Simulation summary

When the initial uptake of MoCl5 after the inhibitor butylphosphonic acid (100 Pa; a layer with a one-molecule gap in each cell wherever it stays) on OH-terminated amorphous WO3 (4.1 groups/nm², a model for natively oxidized W) compared to OH-terminated amorphous SiO2 (4.1 groups/nm²) (precursor gas at 10 Pa) is calculated with transition-state theory on rev-vdW-DF2//r2SCAN+rVV10 (no better than guessing on published processes) (remark: this method missed its lab check on sticking probabilities; first steps on ideal surfaces, not a film's selectivity; one patch of a glass that a learned potential made; the limits are for a further step that takes 1 s or no time; the slab has a lower form; this approach missed its lab check on selectivity; uptake on oxidised W is rough), the lower limit of log10 of the uptake rate on oxidised W over that on SiO2 (250 °C) is -1.8, the lower limit of log10 of the uptake rate on oxidised W over that on SiO2 (400 °C) is -2.2, the lower limit of log10 of the uptake rate on oxidised W over that on SiO2 (550 °C) is -2.4, the upper limit of log10 of the uptake rate on oxidised W over that on SiO2 (250 °C) is 0.9, the upper limit of log10 of the uptake rate on oxidised W over that on SiO2 (400 °C) is 0.9 and the upper limit of log10 of the uptake rate on oxidised W over that on SiO2 (550 °C) is 0.5.